First-principles data

We ran r2SCAN meta-GGA on Sr4Ag2Ga in R-3m and found that its D(E_F) is 0.62 per eV per atom.
We ran r2SCAN meta-GGA on Ni12AgSb3 in P4/mmm and found that its D(E_F) is 0.49 per eV per atom.
When Sc4Rh2PdAu in R-3m is calculated with r2SCAN meta-GGA, the D(E_F) is 0.57 per eV per atom.
We ran r²SCAN+rVV10 on Au3CuSb4Sr2 in P-4m2, no. 115 and found that its D(E_F) is 0.29 per eV per atom.
We ran r²SCAN+rVV10 on Cs2SSb2Sc2 in I4/mmm, no. 139 and found that its D(E_F) is 0.27 per eV per atom.
We ran r2SCAN meta-GGA on Mn3Ni in Pmmn, no. 59 and found that its D(E_F) is 0.29 per eV per atom.
When Fe3GeSn2 in P6/mmm, no. 191 is calculated with r2SCAN meta-GGA, the D(E_F) is 0.45 per eV per atom.
When GaNi16Sr2 in R3m, no. 160 is calculated with r2SCAN meta-GGA, the D(E_F) is 1.01 per eV per atom.
When La2TiPd3Ge4 in P-4m2 is calculated with r2SCAN meta-GGA, the D(E_F) is 0.47 per eV per atom.
We ran r2SCAN meta-GGA on MgMnRh2 in P4/mmm and found that its D(E_F) is 0.55 per eV per atom.
When FeGeNSr2 in P21/m, no. 11 is calculated with r2SCAN meta-GGA, the D(E_F) is 0.17 per eV per atom.
When BaAg8As4 in I4/m is calculated with r2SCAN meta-GGA, the D(E_F) is 0.30 per eV per atom.
We ran r2SCAN meta-GGA on AgGe4Pd2 in R-3m, no. 166 and found that its D(E_F) is 0.39 per eV per atom.
When La4Sb3Se in P2/c, no. 13 is calculated with r²SCAN+rVV10, the D(E_F) is 0.31 per eV per atom.
We ran r2SCAN meta-GGA on Co15FeNi4 in P4/mmm, no. 123 and found that its D(E_F) is 0.81 per eV per atom.
When Ga2Zn3 in R-3m, no. 166 is calculated with r2SCAN meta-GGA, the D(E_F) is 0.22 per eV per atom.
We ran r2SCAN meta-GGA on Zr5TiZn6 in Cmmm and found that its D(E_F) is 0.18 per eV per atom.
We ran r2SCAN meta-GGA on Co3Ge5Y2 in Ibam, no. 72 and found that its D(E_F) is 0.47 per eV per atom.
We ran r2SCAN meta-GGA on CaMg2Pt2 in I4/mmm, no. 139 and found that its D(E_F) is 0.34 per eV per atom.
We ran r2SCAN meta-GGA on ScNbW4 in F-43m and found that its D(E_F) is 0.34 per eV per atom.
We ran r²SCAN+rVV10 on SbSc4Te4 in C2/m, no. 12 and found that its D(E_F) is 0.30 per eV per atom.
When Pu2SnTe6Tl3 in C2/m, no. 12 is calculated with r²SCAN+rVV10, the D(E_F) is 0.30 per eV per atom.
When Cu4La5Mg in P4/mmm, no. 123 is calculated with r2SCAN meta-GGA, the D(E_F) is 0.84 per eV per atom.
When Ga2Pd3Y in P6/mmm, no. 191 is calculated with r2SCAN meta-GGA, the D(E_F) is 0.53 per eV per atom.